AgCN4H4 (P-1) / B3PW91 / calculated width of the largest electronic gap close to E_F 4.396 eV / calculated gap between the highest occupied and lowest unoccupied levels 4.396 eV
CoAlCl₆, rhodium at the cobalt position in a sheet, 1/4 substitution / HISS / calculated width of the largest electronic gap close to E_F 4.072 eV / calculated gap between the highest occupied and lowest unoccupied levels 4.072 eV
vacancy-ordered double perovskite rubidium hexachlorozirconate, neutral rubidium vacancy, 36 atoms per supercell / HSE / calculated width of the largest electronic gap close to E_F 4.801 eV / calculated gap between the highest occupied and lowest unoccupied levels 0.000 eV / maximum local spin moment 0.042 μB
K₂N₂O₅ (P1) / HSE / calculated width of the largest electronic gap close to E_F 4.328 eV / calculated gap between the highest occupied and lowest unoccupied levels 4.328 eV